{"formula": "SrPtNi4", "sg": "P-6m2, #187", "xc": "SevenNet-l3i5 (machine-learned potential)", "formation energy [eV per atom]": -0.17}
{"formula": "Co3Ni3Ge2Si2", "sg": "Cm", "xc": "r²SCAN", "unit-cell parameter a [Å]": 11.70, "lattice constant b [Å]": 3.796, "cell length c [Å]": 6.595, "crystal density [g/cc]": 7.602, "⟨dNN⟩ [Å]": 2.298, "angle between the a and c axes of the conventional cell [deg]": 124.2}
{"formula": "Fe2Pd3Ni3", "sg": "Pmmm, #47", "case": "-3% biaxial strain parallel to (001)", "xc": "GGA-PBEsol", "V/N [Å^3/atom]": 12.0}
{"formula": "Bi2O2Se", "sg": "I4/mmm", "case": "+1.5% shear strain between [001] and [100]", "xc": "HSE", "⟨dNN⟩ [Å]": 2.484, "minimum first-shell distance around Se [Å]": 3.248, "distance from Se to its farthest first-shell neighbor [Å]": 3.876}